First-principles data

Within r²SCAN+U, a (100)-oriented TiIn2O3 surface (Pnma) (terminated by O over O and In, from the bulk band edges) is found to have a CBM depth below vacuum of 3.6 eV.
Within HSE06, a (101)-oriented In2SbP surface (I-42d) (terminated by half a layer of Sb over In, from the bulk band edges) is found to have a CBM depth below vacuum of 4.0 eV.
The (100) surface of AsPO4 (Pnma) (ending in O (out of PO) over P (out of PO) and 2 O, from the bulk band edges) was studied in r²SCAN+rVV10, where its CBM depth below vacuum equals 4.2 eV.
a (10-2)-oriented G-lanthanum disilicate surface (P2_1/c) (terminated by La over 2 O, from the bulk band edges) was studied in r2SCAN, where its CBM depth below vacuum equals -0.4 eV.
The (010) surface of Cu(NH3)2Br (C2/c) (ending in 2 H over H2Br, from the bulk band edges) was studied in HSE06, where its CBM depth below vacuum equals 1.2 eV.
Within r2SCAN, a (010)-oriented wurtzite-stannite MnCu2GeSe4 surface (terminated by 2 Se over 2 Cu, from the bulk band edges) is found to have a CBM depth below vacuum of 4.5 eV.
Within r2SCAN, the (01-11) surface of Ba5Ta4O15 (P-3m1) (ending in Ba over O, from the bulk band edges) is found to have a CBM depth below vacuum of 1.3 eV.
Within HSE06, a (100)-oriented iron(II) tetrafluoroborate surface (C2/m) (terminated by half a layer of F over B, half a layer of F and 2 F, from the bulk band edges) is found to have a CBM depth below vacuum of 4.5 eV.
a (100)-oriented ZnMgO2 surface (Pmc2_1) (terminated by MgO over ZnO, from the bulk band edges) was studied in r2SCAN, where its CBM depth below vacuum equals 2.8 eV.
a (001)-oriented lanthanum copper oxyselenide surface (P4/nmm) (terminated by half a layer of Cu over Se, from the bulk band edges) was studied in r2SCAN, where its CBM depth below vacuum equals 3.3 eV.
Within r2SCAN, a (001)-oriented MgSr2TeO6 surface (C2/m) (terminated by half a layer of Mg over O, from the bulk band edges) is found to have a CBM depth below vacuum of 1.1 eV.
Within HSE06, a (011)-oriented potassium metaarsenate surface (P2_12_12_1) (terminated by KO over KO and O, from the bulk band edges) is found to have a CBM depth below vacuum of 2.0 eV.